First-principles data

| Crystal | System | Method | Remark | Zinc-67 quadrupolar coupling C_Q [MHz] |
|---|---|---|---|---|
| a-InGaZnO$_{4}$ (low density, 5.24 g/cc) | Zn atom (bonded to 4 O; 3.34 Å from the defect) at interstitial H (charge -1; as H on metal; nearest metals In at 1.8 Å, In at 1.9 Å, Zn at 2.8 Å, Zn at 3.0 Å and Zn at 3.3 Å) | HSE06 on r2SCAN geometries | such values missed their lab check; a learned potential made the glass; usually not the lowest form at this charge; includes a lasting rearrangement of the glass; the sign means little, as η is near 1 | -14.8 |